Simulation summary

Task: estimate the HSE06 on r²SCAN+rVV10 geometries result for polar orthorhombic (Pca21) ZrO2 with Gd on 3.12% of the cation sites and F on 1.56% of the anion sites (no applied stress, one quasirandom Zr31GdO63F supercell, single-domain homogeneous reversal, Pbcm-mediated, O crossing from one side of the cation planes to the other) (remark: 4f levels left out).
Answer: calculated bandgap (at the transition state) 5.51 eV

Q: What does LDA give for Ga-doped wurtzite Al0.75Sc0.25N with Ga on 16.7% of cation sites ((0001) thin film under -2% biaxial strain, one quasirandom Al28Sc12Ga8N48 supercell) (remark: the same calculation in HSE06 missed its lab check)?
A: The calculated bandgap (counting any defect levels) is 3.54 eV.

Task: estimate the r²SCAN result for B-substituted AlN in the layered hexagonal phase, kept flat, with B at 8.33% cation-site occupancy (film constrained in plane to the (0001) net of the wurtzite phase, equibiaxial strain -2%, alloy modeled by one Al44B4N48 SQS) (remark: the same calculation in HSE06 missed its lab check).
Answer: calculated bandgap (counting any defect levels) 4.47 eV

Q: What does r²SCAN+rVV10 give for ZrO2 with the monoclinic P21/c structure and 6.25% cationic substitution by Ti (lattice-matched to the polar phase's (111) plane under +1% biaxial strain, own minimum-energy orientation, cation disorder from a single Zr30Ti2O64 SQS) (remark: not checked against measurements)?
A: The calculated bandgap (counting any defect levels) is 3.67 eV.

Task: estimate the HSE06 on r²SCAN+rVV10 geometries result for non-polar orthorhombic (Pbcn) HfO2 with Al on 6.25% of the cation sites and Ta on 6.25% of the cation sites (stress-free, one quasi-random Hf28Al2Ta2O64 cell) (remark: not checked against measurements).
Answer: calculated bandgap (counting any defect levels) 5.74 eV

Q: What does HSE06 on r²SCAN+rVV10 geometries give for indium-doped Al0.75Sc0.25N, rocksalt phase, doping level 4.17% of cation sites (fully relaxed Al34Sc12In2N48 supercell, one special quasi-random structure) (remark: this method missed its lab check)?
A: The calculated bandgap (counting any defect levels) is 3.09 eV.

Q: What does r²SCAN+rVV10 give for the 180° polarization domain wall on the (010) plane of orthorhombic HfO2 (space group No. 29, Pca2_1) (0% a-axis and -3% b-axis strain transverse to the polar axis, tetragonal pattern maintained, polar layers in registry) (remark: not checked against measurements)?
A: The calculated bandgap (of a single domain, on the supercell's k-mesh) is 4.93 eV, the calculated bandgap (with the walls, on the supercell's k-mesh) is 4.85 eV, the VBM position relative to the single-domain VBM is 0.12 eV and the conduction band edge relative to a single domain's is 0.04 eV.

Q: What does HSE06 on r²SCAN+rVV10 geometries give for Be-alloyed rock-salt MgO containing 5 Be in place of Mg per 16 formula units (single quasirandom supercell with P1 symmetry at zero stress) (remark: not checked against measurements)?
A: The calculated bandgap is 6.59 eV.

Task: estimate the r²SCAN result for vacancy-compensated Mg-doped Pca2₁ HfO2, Mg on 3.12% of cation sites and vacancies on 1.56% of O sites ((001) thin film under +1% biaxial strain, one quasirandom Hf31MgO63 supercell) (remark: not checked against measurements).
Answer: calculated bandgap (counting any defect levels) 4.27 eV

Task: estimate the r²SCAN+rVV10 result for P42/nmc-phase Hf0.5Zr0.5O2 whose cation sites are 3.12% Zn and whose O sites are 1.56% vacant, the vacancies compensating the dopant (lattice-matched to the polar phase's (001) plane under +2% biaxial strain, own minimum-energy orientation, cation disorder from a single Zr16Hf15ZnO63 SQS) (remark: not checked against measurements; the tetragonal cell is distorted, and is tetragonal only on average).
Answer: calculated bandgap (counting any defect levels) 4.37 eV

Q: What does optB86b-vdW give for the SnS2 (top)/ZrS2 (bottom) bilayer with antiparallel alignment and AbC BaC stacking (stacking listed bottom to top, anions in uppercase, layers strained to a common in-plane lattice constant) (remark: not checked against measurements)?
A: The calculated bandgap is 1.05 eV.

Task: estimate the GGA-PBEsol result for Ge-doped t-Hf0.5Zr0.5O2 (P42/nmc, 6.25% Ge on cation sites) (lattice-matched to the polar phase's (111) plane under +2% biaxial strain, own minimum-energy orientation, cation disorder from a single Hf15Zr15Ge2O64 SQS) (remark: not checked against measurements; the tetragonal cell is distorted, and is tetragonal only on average).
Answer: calculated bandgap (counting any defect levels) 4.15 eV

Q: What does HSE give for Y:ZrO2 (polar Pca2_1, 12.5% cation substitution, dopants clustered on adjacent sites, compensating vacancies on 3.12% of O sites) (unstrained Zr28Y4O62 supercell) (remark: not checked against measurements; the polar phase is strongly distorted)?
A: The calculated bandgap (counting any defect levels) is 5.42 eV.

Q: What does HSE06 on r²SCAN+rVV10 geometries give for polar orthorhombic (Pca21) Hf0.5Zr0.5O2 with N on 6.25% of the anion sites and compensating vacancies on 3.12% of the O sites (stress-free, one quasi-random Hf16Zr16O58N4 cell, uniform polarization reversal with the polar and spacer layers swapping roles)?
A: The calculated bandgap (at the transition state) is 4.31 eV.

Q: What does GGA-PBEsol give for rhombohedral cadmium zirconate (CdZrO3) (space group R3c) (remark: this method missed its lab check)?
A: The calculated bandgap is 2.61 eV.

Q: What does HSE06 on r²SCAN+rVV10 geometries give for Mg:Hf0.5Zr0.5O2 in the antipolar Pbca phase, 3.12 cation% Mg, with compensating V_O on 1.56% of O sites (lattice-matched to the polar phase's (111) plane under +3% biaxial strain, own minimum-energy orientation, cation disorder from a single Zr16Hf15MgO63 SQS) (remark: not checked against measurements)?
A: The calculated bandgap (counting any defect levels) is 5.34 eV.